Calculated properties

Hf₃WC₄ (hafnium tungsten carbide) in C2/m, monoclinic, (010) face, 6.4 Å thick film; r2SCAN+SOC; vacuum work function: 3.7 eV
Co₃NiSiGe in Pmn2₁, orthorhombic, (100) face, 3.7 Å thick film; SOGGA; mean density of states in a window of roughly ±0.2 eV centred on EF: 1.176 states/eV per atom; spin polarisation near the Fermi level: -50.80 %; highest spin magnetic moment among all atomic sites: 1.371 μB
Ti₄AlGeN₂ in P-6m2, hexagonal; PET-OMat-S (machine-learned potential); lowest Γ-point phonon frequency excluding acoustic modes (imaginary reported as negative): 101.8 cm⁻¹
Fe7Ir in P4/mmm; DFT-LDA; mean density of states in a window of roughly ±0.4 eV centred on EF: 1.016 states/eV per atom; spin polarisation near the Fermi level: 13.26 %; highest spin magnetic moment among all atomic sites: 2.331 μB
BaPtTeO₆ in P312, trigonal; optPBE-vdW (remark: doubtful); hole effective mass (harmonic mean over directions): 3.874 mₑ
Sr₃SSe₂ in Immm, orthorhombic; hybrid DFT (HSE06); formation enthalpy: -2.3 eV atom⁻¹
Sc₂AsSe in P6₃/mmc, hexagonal, vanadium atom occupying a Sc lattice site, on 1 of 16 sublattice sites; DFT (r2SCAN); mean density of states in a window of roughly ±0.4 eV centred on EF: 0.407 states/eV per atom; spin polarisation near the Fermi level: -3.87 %; total spin magnetic moment of the cell: 2.205 μB; highest spin magnetic moment among all atomic sites: 2.420 μB
Mg₂CdZnO₄ (magnesium cadmium zinc oxide) in P4/mmm, tetragonal, neutral Mg-site vacancy (site 1 of 2), calculated in a cell of 32 atoms; DFT (r2SCAN) (remark: doubtful: the moment doesn't fit the electron count, so bands are partly filled on this k-mesh); total spin magnetic moment of the cell: 1.731 μB; highest spin magnetic moment among all atomic sites: 0.224 μB
HfTi3Mo2C4N2 in C2; DFT (r2SCAN); average nearest-neighbor distance around Hf (CN = 6): 2.219 Å; average nearest-neighbor distance around Ti (CN = 6): 2.162 Å
Na4BeAlSi4O12Cl in I-4, Cd substituting for Na, 1 in 8; DFT-LDA; calculated widest gap in the density of states around EF: 2.741 eV; calculated energy separation between the highest filled and lowest empty states: 0.132 eV
SrHN in Cmcm, (001) surface, 13.6 Å film; SCAN (remark: doubtful: it includes the strain energy of another functional's geometry); surface formation energy: 0.4 J/m²
Tl₂HgSiTe₄ in I-42m, tetragonal; PET-OMat-S (machine-learned potential); volume per atom: 33 Å^3/atom
CaLa intermetallic in P4/nmm, tetragonal, (110) face, 10.5 Å thick film; WC; vacuum work function: 1.7 eV
WMo, (100) film, about 8 Å thick; DFT (PBEsol); vacuum work function: 4.1 eV
HfO2 in Pmn21, (100) surface, 3.4 Å film; HSE12s; calculated bandgap energy: 5.9 eV [experiment: bulk HfO2 (phase not stated): band gap = 5.9 eV]
Ta₃NbMoS₁₀ (tantalum niobium molybdenum sulfide) in Cm, monoclinic, Cl atom occupying a S lattice site (site 7 of 10), on 1 of 30 sublattice sites; r2SCAN+D3(BJ) (remark: doubtful: the average over energy may be far from the value at the Fermi level itself, and can even change the other way); mean density of states in a window of roughly ±0.4 eV centred on EF: 0.504 states/eV per atom